## NaO<sub>4</sub>ScSi (space group Pnma), ion: Cu, by: interstitial, directions: 1
a learned potential (on structures that it relaxed and DFT didn't) results
MLIP migration barrier of interstitial Cu along the lowest-energy path: 1.49 eV

## CrAs2 (space group C2/m), no spin
r²SCAN results
calculated E<sub>g</sub>: 0.00 eV

## Cs-Zr-Ga-Sn compound CsZr<sub>4</sub>Ga<sub>2</sub>Sn<sub>2</sub> (space group Cmmm), (010) slab
r²SCAN results
E<sub>surf</sub>: 0.28 J/m²

## Hf-Ni-Zn compound HfNi<sub>4</sub>Zn (space group F-43m)
r²SCAN results
mass density: 10.64 g/cm³
decomposition energy (negative if stable): 21 meV/atom
cohesion energy: 4.81 eV atom⁻¹
electronic density of states at the Fermi level N(E<sub>F</sub>): 0.69 per eV per atom

## manganese hafnium oxide (MnHfO<sub>3</sub>) (space group R3c)
r²SCAN+U results
enthalpy of formation: -3.11 eV atom⁻¹

## GaIO<sub>6</sub>Zn (space group P321)
r²SCAN+rVV10 results
V/N: 10.7 Å3/atom

## CdF<sub>32</sub>Ge<sub>15</sub> (space group P1)
r²SCAN+D4 results
calculated E<sub>g</sub>: 4.17 eV

## cobalt ruthenium silicide (CoRu<sub>15</sub>Si<sub>16</sub>) (space group Fm-3m)
r²SCAN results
V/N: 12.3 Å3/atom

## Cr2O3 (space group R-3c), ion: Cu, by: interstitial, directions: 1
a search for hops corrected in HSE06 (with a learned potential, which alone relaxed some or all structures) results
HSE06-calculated migration energy E<sub>m</sub> of Cu_i along the easiest route: 2.99 eV

## BiAs3O6 (space group P-3)
r²SCAN+rVV10 results
mass density: 5.14 g/cm³
decomposition energy (negative if stable): 61 meV/atom
cohesion energy: 4.17 eV atom⁻¹

## YHf2ZrN4 (space group P21/m)
r²SCAN results
total magnetic moment per atom: 0.00 Bohr magnetons per atom

## Lu3Ga2Al3O12 (space group Ia-3d)
r²SCAN results
enthalpy of formation: -3.23 eV atom⁻¹

## praseodymium nickel arsenide (PrNiAs<sub>2</sub>) (space group P4/nmm)
PBEsol results
enthalpy of formation: -0.91 eV atom⁻¹

## lithium manganese oxide (Li<sub>3</sub>Mn<sub>3</sub>O<sub>8</sub>) (space group Pmna)
r²SCAN results
maximum magnetic moment on an individual atom: 2.36 μ_B
spontaneous magnetization: 0.71 T
abs(P(E<sub>F</sub>)): 100 %
ferromagnetic stabilization energy relative to the lowest competing magnetic order: 21 meV per magnetic atom

## AsCs<sub>3</sub>O<sub>3</sub> (space group P2<sub>1</sub>3)
HSE06 results
calculated smallest direct band-gap energy E<sub>g</sub>,dir: 4.52 eV

## inverse spinel Ga<sub>2</sub>MgO<sub>4</sub> (space group P4<sub>1</sub>22), point defect H<sub>i</sub>
derived from HSE06, and from the study of a defect (r²SCAN, against HSE06's band edges) results
ΔE<sub>f</sub>(H⁺) for E<sub>F</sub> at the donor level of hydrogen: 2.66 eV

## indium tungsten nitride (InW<sub>2</sub>N<sub>3</sub>) (space group P-6m2)
r²SCAN+rVV10 results
Wulff-shape surface energy Σγ_hkl A<sub>hkl</sub>/ΣA_hkl: 1.71 J/m²
Wulff area ratio A<sub>hkl</sub>/A<sub>total</sub> for the dominant form: 46 %
ECS flatness: 2.36
equilibrium crystal shape (ECS) elongation: 1
sphericity of the equilibrium crystal shape: 0.83
formation energy of a 5 nm nanoparticle: -0.334 eV atom⁻¹

## barium lanthanum manganese oxide (BaLa<sub>2</sub>MnO<sub>5</sub>) (space group I4/mcm)
r²SCAN+U results
mass density: 6.45 g/cm³
decomposition energy (negative if stable): 3 meV/atom

## calcium hafnium nitride (CaHfN<sub>2</sub>) (space group P4/nmm)
HSE06 with spin-orbit coupling where it matters, at 300 K results
valence-band DOS effective mass m<sub>d</sub>* from HSE06: 0.74 m_0

## mercury telluride (Hg<sub>13</sub>Te<sub>12</sub>) (space group P-42m), treated as non-magnetic
r²SCAN+rVV10 results
mass density: 8.04 g/cm³
cohesion energy: 1.68 eV atom⁻¹
electronic density of states at the Fermi level N(E<sub>F</sub>): 0.092 per eV per atom

## manganese scandium hafnium nitride (MnScHf<sub>2</sub>N<sub>4</sub>) (space group P4/mmm)
r²SCAN results
total magnetic moment per atom: 0.54 Bohr magnetons per atom

## bismuth oxide (Bi<sub>2</sub>O<sub>3</sub>) (space group R3), (0001) slab
r²SCAN results
remark: may be polar
E<sub>surf</sub>: 0.47 J/m²

## AlO<sub>3</sub>Sc perovskite
PBE0 results
calculated smallest direct band-gap energy E<sub>g</sub>,dir: 7.54 eV
mass density: 4.31 g/cm³
decomposition energy (negative if stable): 25 meV/atom
experiment: density = 4.28 g/cm³ (perovskite)

## Sr3SnO5 (space group Imma), (001) surface
r²SCAN results
E<sub>surf</sub>: 0.90 J/m²